First-principles data

When an O atom (bonded to 2 In and 1 Zn; 3.11 Å from the defect) at interstitial H (charge -1; as H on metal; nearest metals In at 1.8 Å, In at 2.8 Å, Zn at 3.1 Å, Ga at 3.1 Å and Zn at 3.3 Å) in amorphous InGaZnO₄ generated with a cooling rate of 270 K/ps is calculated with r2SCAN (remark: not checked against measurements; a learned potential made the glass; usually not the lowest form at this charge; without the cell's charged background, about 0.2 eV higher per unit of positive charge; with the core hole its sign may differ), the initial-state O 1s binding-energy shift (relative to its element's mean in the defect-free film) is -0.42 eV and the initial-state O 1s binding-energy shift (relative to the same atom without the defect) is 0.08 eV.
When the P21/c monoclinic phase of Hf₀.₅Zr₀.₅O₂ with Ba dopants at 3.12% of cation sites and charge-neutralizing O vacancies at 1.56% of sites (εxx = εyy = 0% referred to the polar phase's (001) plane, this phase's own lowest-energy orientation, one SQS realization, Zr₁₆Hf₁₅BaO₆₃) is calculated with r2SCAN+rVV10, the effective coordination number of O is 3.3 and the mean bond length of O is 2.132 Å.
We ran r2SCAN+rVV10 on the reaction SiH2(g) → SiH2* (addition to dangling bonds; the Si atom bridges the two sites) at two neighbouring rebonded atoms at a step's foot (bare Si and bare Si) on H-covered Si(001)-(2×1) with rebonded SB step edges, apart from the reacting sites (4.73 nm² simulation cell) (remark: not checked against measurements; a structure isn't fully relaxed) and found that its reaction energy (from the separated reactants to the product) is -4.07 eV.
We ran ωB97M-V//r2SCAN+rVV10 on the etch step *InF + F2(g) → *InF-F + F (on 1 P) (F2 splitting its F-F bond; once the site has reacted with 1 F2) on pristine InP(110) surface (in-plane supercell area: 1.47 nm2) (remark: not checked against measurements) and found that its reaction energy (from the separated reactants to the product) is -5.95 eV.